[r2SCAN ΔSCF on r2SCAN+rVV10 geometries] hydroxylated (111) surface of bixbyite-type In2O3 with a bridging OH coverage of 3.4 nm⁻², In atom (in C2H6InO; bonded to O and C, and to 2 O of the surface) of the adsorbed product of the step O-InMe2* + H2O2 → O-InMe(OMe)* + H2O (earlier: InMe3 binds at O-H and loses Me as CH4), surface coverage 0.56 nm⁻² (remark: its lab check passed, but had no case like this; its calibration, in a metal, may not carry over; the product may have lower forms): core-level In 3d5/2 binding energy (from the vacuum level of the adsorbate-free surface, calibrated to one measured line) = 449.22 eV
[HSE06 ΔSCF on r2SCAN+rVV10 geometries] AlN(0001), with three F for every four top Al atoms, In atom (in C2H6In; bonded to 2 C, and to 2 F of the surface) of reacted InMe3 (split into C2H6In (on Al and F) and CH3 (on Al)), coverage 1.00 per nm² (remark: its lab check passed, but had no case like this; the slab has an unscreened polarization field; the slab's own field lowers the top's lines by roughly 0.55 eV against the substrate's; its calibration, in a metal, may not carry over; other products may be lower): core-level In 3d5/2 binding energy (from the vacuum level of the adsorbate-free surface, calibrated to one measured line) = 451.89 eV
[HSE06 ΔSCF on r2SCAN+rVV10 geometries] clean (10-10) surface of β-Si3N4, In atom (in CH3In; bonded to C, and to 2 N of the surface) of reacted InMe3 (split into CH3In (on N) and 2 × CH3 (on Si)), surface coverage 0.76 nm⁻² (remark: its lab check passed, but had no case like this; its calibration, in a metal, may not carry over; other products may be lower): core-level In 3d5/2 binding energy (from the vacuum level of the adsorbate-free surface, calibrated to one measured line) = 451.52 eV